Relaxed structures from a DFT study of O at the coincidence interface of Cu(111) with two sheets of 2H-MoS2

They can include metastable forms and reference structures, such as a clean host or a free molecule. Learned potentials proposed many of the starting structures, and made any amorphous part.

A slab (Cu114Mo24OS48), relaxed in r2SCAN+rVV10 with the first 31 atoms held:
187
Lattice="-10.0695 4.3602 0 1.2587 -10.9005 0 0 0 34.94" pbc="T T F"
S -2.632 -4.004 15.807
S -2.005 -9.453 15.914
S -7.037 -7.276 15.914
S -3.888 -6.866 15.863
S -0.783 -6.52 15.862
S -8.925 -4.73 15.922
S -5.735 -4.347 15.862
S -7.665 -1.822 15.914
S -4.483 -1.485 15.863
S -1.377 -1.145 15.862
S -9.595 0.7 15.863
S -6.408 1.083 15.93
Cu -3.868 -6.247 18.131
Cu -1.297 -6.195 18.132
Cu -5.197 -4.064 18.132
Cu -2.632 -4.004 18.092
Cu -0.071 -3.953 18.131
Cu -3.956 -1.811 18.131
Cu -1.401 -1.752 18.132
Cu -2.593 -8.385 18.217
Cu -6.429 -6.229 18.224
Cu -8.876 -1.819 18.224
Cu -6.445 -1.847 18.217
Cu -7.65 0.378 18.24
Cu -5.176 0.36 18.24
Cu -2.66 0.397 18.224
Cu -6.398 2.511 18.24
Cu -8.927 2.581 18.217
Cu 1.121 -10.511 18.276
Cu -0.075 -8.361 18.276
Cu -7.684 -4.04 18.276
S -3.682 -8.732 6.516
S -0.535 -8.369 6.516
S -8.717 -6.553 6.516
S -5.57 -6.189 6.516
S -2.423 -5.825 6.517
S -7.458 -3.646 6.516
S -4.311 -3.282 6.517
S -1.165 -2.919 6.517
S -9.346 -1.102 6.516
S -6.199 -0.739 6.516
S -3.052 -0.376 6.516
S -8.087 1.805 6.516
Mo -2.003 -9.459 8.073
Mo -7.038 -7.279 8.073
Mo -3.892 -6.916 8.073
Mo -0.745 -6.553 8.073
Mo -8.926 -4.736 8.072
Mo -5.78 -4.372 8.073
Mo -2.633 -4.009 8.074
Mo -7.667 -1.829 8.073
Mo -4.521 -1.465 8.073
Mo -1.374 -1.102 8.073
Mo -9.555 0.715 8.073
Mo -6.409 1.078 8.072
S -3.682 -8.733 9.631
S -0.535 -8.37 9.631
S -8.716 -6.552 9.631
S -5.57 -6.189 9.631
S -2.423 -5.827 9.631
S -7.459 -3.645 9.631
S -4.312 -3.282 9.631
S -1.163 -2.918 9.631
S -9.345 -1.102 9.631
S -6.2 -0.738 9.631
S -3.052 -0.375 9.631
S -8.086 1.805 9.631
S -3.911 -6.928 12.729
S -0.73 -6.565 12.731
S -5.8 -4.371 12.731
S -2.632 -4.005 12.682
S -4.525 -1.434 12.729
S -1.365 -1.077 12.731
S -9.53 0.71 12.729
S -2.006 -9.441 12.759
S -7.047 -7.285 12.76
S -8.925 -4.731 12.772
S -7.653 -1.828 12.76
S -6.408 1.083 12.766
Mo -3.686 -8.722 14.316
Mo -0.538 -8.362 14.322
Mo -8.716 -6.553 14.322
Mo -5.572 -6.181 14.295
Mo -2.429 -5.817 14.251
Mo -7.452 -3.638 14.322
Mo -4.303 -3.274 14.251
Mo -1.164 -2.922 14.251
Mo -9.346 -1.102 14.295
Mo -6.191 -0.731 14.316
Mo -3.047 -0.369 14.295
Mo -8.087 1.802 14.317
Cu -5.136 -6.91 20.229
Cu -2.612 -6.904 20.197
Cu -0.108 -6.9 20.248
Cu -6.404 -4.746 20.248
Cu -3.886 -4.741 20.153
Cu -1.372 -4.723 20.151
Cu -5.155 -2.577 20.198
Cu -2.647 -2.554 20.153
Cu -0.137 -2.535 20.196
Cu -8.939 -0.358 20.23
Cu -3.898 -0.386 20.228
Cu -1.39 -0.37 20.248
Cu -1.365 -9.089 20.274
Cu -7.675 -6.903 20.277
Cu -8.928 -4.73 20.317
Cu -7.671 -2.558 20.275
Cu -6.417 -0.382 20.253
Cu -7.678 1.822 20.255
Cu -5.138 1.81 20.254
Cu -2.635 -5.459 22.239
Cu -3.891 -3.29 22.24
Cu -1.384 -3.286 22.235
Cu -0.121 -9.835 22.316
Cu -3.887 -7.64 22.279
Cu -1.382 -7.639 22.287
Cu -7.66 -5.459 22.317
Cu -5.139 -5.459 22.268
Cu -0.132 -5.451 22.269
Cu -8.937 -3.272 22.317
Cu -6.41 -3.28 22.289
Cu -7.682 -1.09 22.296
Cu -5.156 -1.114 22.272
Cu -2.637 -1.122 22.269
Cu -0.118 -1.11 22.292
Cu -8.938 1.087 22.281
Cu -6.414 1.079 22.293
Cu -3.895 1.063 22.291
Cu -7.66 3.262 22.298
Cu -2.642 -8.386 24.336
Cu -0.126 -8.379 24.343
Cu -6.404 -6.194 24.344
Cu -3.898 -6.196 24.325
Cu -1.387 -6.194 24.327
Cu -5.153 -4.016 24.324
Cu -2.638 -4.017 24.308
Cu -0.126 -4.011 24.325
Cu -8.941 -1.821 24.345
Cu -6.418 -1.827 24.338
Cu -3.9 -1.844 24.321
Cu -1.376 -1.848 24.329
Cu -5.159 0.338 24.336
Cu -2.64 0.329 24.342
Cu 1.147 -10.562 24.352
Cu -7.673 -4.008 24.351
Cu -7.678 0.353 24.355
Cu -8.925 2.527 24.355
Cu -6.41 2.523 24.354
Cu -1.382 -9.113 26.376
Cu -7.659 -6.926 26.41
Cu -5.164 -6.928 26.403
Cu -2.642 -6.932 26.372
Cu -0.127 -6.926 26.373
Cu -8.935 -4.745 26.381
Cu -6.414 -4.741 26.377
Cu -3.894 -4.745 26.364
Cu -1.385 -4.744 26.363
Cu -7.68 -2.557 26.383
Cu -5.162 -2.571 26.371
Cu -2.645 -2.565 26.365
Cu -0.114 -2.573 26.401
Cu -8.942 -0.369 26.405
Cu -6.416 -0.374 26.406
Cu -3.902 -0.395 26.374
Cu -1.378 -0.393 26.379
Cu -7.673 1.797 26.418
Cu -5.164 1.78 26.405
Cu -0.124 -9.83 28.417
Cu -1.382 -7.66 28.412
Cu -3.862 -7.635 28.409
Cu -2.651 -5.475 28.408
Cu -0.151 -5.486 28.404
Cu -7.679 -5.445 28.413
Cu -5.158 -5.448 28.405
Cu -8.945 -3.293 28.416
Cu -6.417 -3.285 28.419
Cu -3.902 -3.295 28.407
Cu -1.407 -3.306 28.399
Cu -7.682 -1.153 28.414
Cu -5.141 -1.129 28.408
Cu -2.64 -1.124 28.415
Cu -0.161 -1.09 28.412
Cu -3.878 1.051 28.408
Cu -9.002 1.031 28.531
Cu -6.354 1.028 28.532
Cu -7.677 3.322 28.531
O -7.676 1.793 29.612

A slab (Cu114Mo24OS48), relaxed in r2SCAN+rVV10 with the first 31 atoms held:
187
Lattice="-10.0695 4.3602 0 1.2587 -10.9005 0 0 0 34.94" pbc="T T F"
S -2.632 -4.004 15.807
S -2.005 -9.453 15.914
S -7.037 -7.276 15.914
S -3.888 -6.866 15.863
S -0.783 -6.52 15.862
S -8.925 -4.73 15.922
S -5.735 -4.347 15.862
S -7.665 -1.822 15.914
S -4.483 -1.485 15.863
S -1.377 -1.145 15.862
S -9.595 0.7 15.863
S -6.408 1.083 15.93
Cu -3.868 -6.247 18.131
Cu -1.297 -6.195 18.132
Cu -5.197 -4.064 18.132
Cu -2.632 -4.004 18.092
Cu -0.071 -3.953 18.131
Cu -3.956 -1.811 18.131
Cu -1.401 -1.752 18.132
Cu -2.593 -8.385 18.217
Cu -6.429 -6.229 18.224
Cu -8.876 -1.819 18.224
Cu -6.445 -1.847 18.217
Cu -7.65 0.378 18.24
Cu -5.176 0.36 18.24
Cu -2.66 0.397 18.224
Cu -6.398 2.511 18.24
Cu -8.927 2.581 18.217
Cu 1.121 -10.511 18.276
Cu -0.075 -8.361 18.276
Cu -7.684 -4.04 18.276
O -3.679 -8.721 5.145
S -0.536 -8.36 6.508
S -8.713 -6.542 6.508
S -5.564 -6.181 6.508
S -2.422 -5.818 6.509
S -7.455 -3.635 6.503
S -4.308 -3.271 6.509
S -1.162 -2.909 6.504
S -9.343 -1.092 6.509
S -6.195 -0.725 6.508
S -3.051 -0.362 6.508
S -8.081 1.815 6.508
S -3.679 -8.722 6.616
Mo -1.97 -9.462 8.086
Mo -7.036 -7.269 8.067
Mo -3.893 -6.873 8.086
Mo -0.742 -6.542 8.067
Mo -8.924 -4.72 8.063
Mo -5.782 -4.365 8.064
Mo -2.625 -4.001 8.065
Mo -7.66 -1.821 8.063
Mo -4.518 -1.455 8.068
Mo -1.376 -1.095 8.064
Mo -9.553 0.73 8.064
Mo -6.433 1.069 8.086
S -3.679 -8.723 9.617
S -0.515 -8.349 9.636
S -8.718 -6.54 9.62
S -5.585 -6.17 9.636
S -2.405 -5.803 9.636
S -7.456 -3.635 9.621
S -4.309 -3.276 9.62
S -1.161 -2.908 9.622
S -9.339 -1.089 9.62
S -6.196 -0.748 9.636
S -3.046 -0.384 9.636
S -8.103 1.822 9.636
S -3.911 -6.928 12.729
S -0.73 -6.565 12.731
S -5.8 -4.37 12.731
S -2.632 -4.004 12.682
S -4.525 -1.435 12.729
S -1.365 -1.077 12.731
S -9.53 0.71 12.729
S -2.006 -9.441 12.759
S -7.048 -7.284 12.76
S -8.925 -4.731 12.772
S -7.653 -1.828 12.759
S -6.408 1.083 12.765
Mo -3.686 -8.723 14.316
Mo -0.538 -8.362 14.322
Mo -8.715 -6.553 14.322
Mo -5.572 -6.181 14.295
Mo -2.429 -5.816 14.251
Mo -7.452 -3.638 14.322
Mo -4.302 -3.273 14.251
Mo -1.164 -2.923 14.251
Mo -9.345 -1.102 14.295
Mo -6.191 -0.731 14.316
Mo -3.047 -0.369 14.295
Mo -8.087 1.802 14.316
Cu -5.134 -6.909 20.229
Cu -2.609 -6.903 20.197
Cu -0.106 -6.898 20.249
Cu -6.402 -4.747 20.249
Cu -3.885 -4.742 20.153
Cu -1.37 -4.721 20.153
Cu -5.155 -2.577 20.197
Cu -2.646 -2.553 20.153
Cu -0.137 -2.534 20.197
Cu -8.937 -0.358 20.229
Cu -3.898 -0.387 20.229
Cu -1.392 -0.369 20.249
Cu -1.365 -9.089 20.275
Cu -7.675 -6.903 20.276
Cu -8.927 -4.731 20.318
Cu -7.671 -2.561 20.276
Cu -6.416 -0.384 20.253
Cu -7.677 1.822 20.253
Cu -5.137 1.81 20.253
Cu -2.632 -5.455 22.24
Cu -3.89 -3.289 22.24
Cu -1.384 -3.283 22.239
Cu -0.122 -9.834 22.318
Cu -3.881 -7.638 22.276
Cu -1.379 -7.638 22.289
Cu -7.659 -5.459 22.319
Cu -5.136 -5.457 22.272
Cu -0.13 -5.45 22.271
Cu -8.937 -3.273 22.319
Cu -6.407 -3.282 22.29
Cu -7.682 -1.095 22.292
Cu -5.156 -1.116 22.276
Cu -2.64 -1.12 22.271
Cu -0.12 -1.106 22.289
Cu -8.938 1.087 22.276
Cu -6.411 1.078 22.287
Cu -3.894 1.064 22.292
Cu -7.658 3.265 22.292
Cu -2.636 -8.383 24.339
Cu -6.401 -6.192 24.346
Cu -3.888 -6.194 24.327
Cu -1.383 -6.193 24.33
Cu -5.15 -4.013 24.33
Cu -2.637 -4.016 24.315
Cu -0.125 -4.01 24.327
Cu -8.94 -1.826 24.347
Cu -6.419 -1.833 24.34
Cu -3.898 -1.844 24.327
Cu -1.378 -1.842 24.33
Cu -5.157 0.337 24.338
Cu -2.64 0.331 24.345
Cu -7.676 0.351 24.338
Cu -8.925 2.529 24.339
Cu -6.406 2.525 24.338
Cu 1.144 -10.559 24.354
Cu -0.124 -8.379 24.354
Cu -7.672 -4.01 24.354
Cu -1.381 -9.112 26.391
Cu -7.668 -6.924 26.392
Cu -5.15 -6.927 26.386
Cu -2.637 -6.929 26.381
Cu -0.125 -6.925 26.388
Cu -8.932 -4.746 26.396
Cu -6.412 -4.744 26.389
Cu -3.896 -4.746 26.375
Cu -1.381 -4.744 26.375
Cu -7.678 -2.562 26.392
Cu -5.16 -2.565 26.382
Cu -2.64 -2.567 26.375
Cu -0.12 -2.563 26.382
Cu -8.935 -0.38 26.386
Cu -6.419 -0.385 26.388
Cu -3.901 -0.391 26.386
Cu -1.38 -0.389 26.388
Cu -7.671 1.797 26.388
Cu -5.155 1.79 26.387
Cu -0.125 -9.835 28.429
Cu -3.898 -7.654 28.424
Cu -1.384 -7.654 28.424
Cu -7.674 -5.471 28.429
Cu -5.155 -5.472 28.422
Cu -2.641 -5.472 28.416
Cu -0.127 -5.47 28.421
Cu -8.937 -3.291 28.429
Cu -6.418 -3.291 28.425
Cu -3.9 -3.293 28.417
Cu -1.384 -3.292 28.416
Cu -7.679 -1.109 28.427
Cu -5.161 -1.113 28.425
Cu -2.643 -1.115 28.421
Cu -0.123 -1.112 28.425
Cu -8.935 1.071 28.424
Cu -6.418 1.068 28.426
Cu -3.901 1.064 28.426
Cu -7.673 3.249 28.426

A slab (Cu113Mo24OS48), relaxed in r2SCAN+rVV10 with the first 31 atoms held:
186
Lattice="-10.0695 4.3602 0 1.2587 -10.9005 0 0 0 34.94" pbc="T T F"
S -2.632 -4.004 15.807
S -2.005 -9.453 15.914
S -7.037 -7.276 15.914
S -3.888 -6.866 15.863
S -0.783 -6.52 15.862
S -8.925 -4.73 15.922
S -5.735 -4.347 15.862
S -7.665 -1.822 15.914
S -4.483 -1.485 15.863
S -1.377 -1.145 15.862
S -9.595 0.7 15.863
S -6.408 1.083 15.93
Cu -3.868 -6.247 18.131
Cu -1.297 -6.195 18.132
Cu -5.197 -4.064 18.132
Cu -2.632 -4.004 18.092
Cu -0.071 -3.953 18.131
Cu -3.956 -1.811 18.131
Cu -1.401 -1.752 18.132
Cu -2.593 -8.385 18.217
Cu -6.429 -6.229 18.224
Cu -8.876 -1.819 18.224
Cu -6.445 -1.847 18.217
Cu -7.65 0.378 18.24
Cu -5.176 0.36 18.24
Cu -2.66 0.397 18.224
Cu -6.398 2.511 18.24
Cu -8.927 2.581 18.217
Cu 1.121 -10.511 18.276
Cu -0.075 -8.361 18.276
Cu -7.684 -4.04 18.276
S -3.68 -8.738 6.512
S -0.534 -8.375 6.512
S -8.715 -6.558 6.512
S -5.568 -6.195 6.512
S -2.422 -5.831 6.513
S -7.456 -3.651 6.512
S -4.309 -3.288 6.513
S -1.163 -2.925 6.513
S -9.345 -1.108 6.512
S -6.198 -0.745 6.512
S -3.051 -0.381 6.512
S -8.086 1.799 6.512
Mo -2.002 -9.465 8.069
Mo -7.037 -7.285 8.069
Mo -3.89 -6.922 8.07
Mo -0.743 -6.558 8.07
Mo -8.925 -4.741 8.069
Mo -5.778 -4.378 8.07
Mo -2.631 -4.015 8.071
Mo -7.666 -1.835 8.069
Mo -4.52 -1.471 8.07
Mo -1.372 -1.107 8.07
Mo -9.554 0.709 8.07
Mo -6.407 1.072 8.069
S -3.68 -8.739 9.627
S -0.533 -8.375 9.627
S -8.715 -6.557 9.627
S -5.569 -6.195 9.628
S -2.422 -5.832 9.628
S -7.457 -3.651 9.627
S -4.311 -3.287 9.628
S -1.162 -2.924 9.628
S -9.344 -1.108 9.628
S -6.198 -0.744 9.627
S -3.051 -0.38 9.627
S -8.085 1.799 9.627
S -3.911 -6.929 12.729
S -0.73 -6.565 12.731
S -5.8 -4.371 12.731
S -2.632 -4.005 12.682
S -4.524 -1.435 12.729
S -1.365 -1.078 12.731
S -9.53 0.71 12.729
S -2.006 -9.441 12.759
S -7.047 -7.285 12.759
S -8.925 -4.731 12.772
S -7.653 -1.828 12.759
S -6.408 1.082 12.766
Mo -3.686 -8.723 14.316
Mo -0.539 -8.363 14.322
Mo -8.715 -6.553 14.322
Mo -5.572 -6.182 14.295
Mo -2.429 -5.817 14.251
Mo -7.452 -3.638 14.322
Mo -4.302 -3.274 14.251
Mo -1.164 -2.923 14.251
Mo -9.344 -1.102 14.295
Mo -6.191 -0.732 14.316
Mo -3.047 -0.368 14.295
Mo -8.088 1.802 14.316
Cu -5.132 -6.908 20.235
Cu -2.611 -6.903 20.201
Cu -0.11 -6.901 20.25
Cu -6.4 -4.749 20.25
Cu -3.886 -4.741 20.155
Cu -1.373 -4.721 20.152
Cu -5.154 -2.574 20.193
Cu -2.646 -2.551 20.151
Cu -0.137 -2.535 20.195
Cu -8.939 -0.36 20.227
Cu -6.416 -0.381 20.25
Cu -3.898 -0.383 20.227
Cu -1.391 -0.369 20.244
Cu -1.365 -9.088 20.275
Cu -7.671 -6.906 20.277
Cu -8.924 -4.734 20.316
Cu -7.672 -2.563 20.272
Cu -7.677 1.822 20.252
Cu -5.137 1.813 20.256
Cu -2.633 -5.458 22.244
Cu -3.891 -3.285 22.235
Cu -1.387 -3.283 22.234
Cu -0.119 -9.834 22.312
Cu -3.882 -7.641 22.294
Cu -1.386 -7.645 22.301
Cu -7.653 -5.462 22.319
Cu -5.131 -5.456 22.282
Cu -0.136 -5.454 22.269
Cu -8.938 -3.275 22.313
Cu -6.402 -3.282 22.28
Cu -7.683 -1.095 22.282
Cu -5.153 -1.108 22.27
Cu -2.639 -1.116 22.264
Cu -0.119 -1.105 22.284
Cu -8.942 1.085 22.269
Cu -6.411 1.081 22.288
Cu -3.895 1.069 22.296
Cu -7.649 3.261 22.303
Cu 1.152 -10.554 24.347
Cu -0.126 -8.378 24.348
Cu -3.888 -6.193 24.344
Cu -1.396 -6.201 24.336
Cu -7.662 -4.004 24.339
Cu -5.145 -3.999 24.337
Cu -2.644 -4.013 24.308
Cu -0.139 -4.01 24.315
Cu -8.943 -1.822 24.331
Cu -6.412 -1.834 24.314
Cu -3.894 -1.837 24.317
Cu -1.377 -1.836 24.321
Cu -5.157 0.342 24.346
Cu -2.634 0.339 24.336
Cu -7.687 0.357 24.318
Cu -8.926 2.532 24.328
Cu -2.652 -8.393 24.381
Cu -6.388 -6.192 24.354
Cu -6.398 2.517 24.375
Cu -6.469 -0.389 26.331
Cu -1.358 -9.104 26.394
Cu -2.654 -6.951 26.417
Cu -7.66 -6.913 26.387
Cu -5.141 -6.937 26.413
Cu -0.121 -6.915 26.372
Cu -8.902 -4.73 26.375
Cu -6.391 -4.719 26.382
Cu -3.9 -4.729 26.379
Cu -1.401 -4.75 26.367
Cu -7.675 -2.552 26.365
Cu -2.634 -2.564 26.363
Cu -0.131 -2.552 26.367
Cu -5.155 -2.508 26.397
Cu -8.956 -0.361 26.366
Cu -3.872 -0.388 26.364
Cu -1.365 -0.374 26.376
Cu -7.691 1.794 26.393
Cu -5.193 1.723 26.476
Cu -0.013 -9.824 28.419
Cu -1.326 -7.612 28.424
Cu -5.128 -5.467 28.422
Cu -2.661 -5.48 28.419
Cu -0.134 -5.453 28.413
Cu -7.616 -5.434 28.419
Cu -8.906 -3.277 28.418
Cu -1.405 -3.296 28.407
Cu -6.388 -3.218 28.409
Cu -3.92 -3.222 28.405
Cu -7.726 -1.103 28.364
Cu -2.597 -1.118 28.399
Cu -0.1 -1.109 28.419
Cu -5.223 -0.876 28.404
Cu -8.981 1.076 28.384
Cu -7.7 3.274 28.407
Cu -3.915 -7.702 28.502
Cu -3.63 1.081 28.518
O -5.486 1.222 28.524
